First-principles data

r²SCAN gives dissolved Zr in TiAl3 (I4/mmm) (rich limits set by the pure elements or spontaneous vacancies, ignoring other compounds) (remark: this method missed its lab check; this route is in doubt) an activation energy for Al-vacancy-mediated diffusion at equilibrium under Ti-rich conditions, referenced to the most stable site of 3.05 eV and an equilibrium E_a for Al-vacancy-assisted diffusion from the ground-state site, Al-rich of 5.96 eV.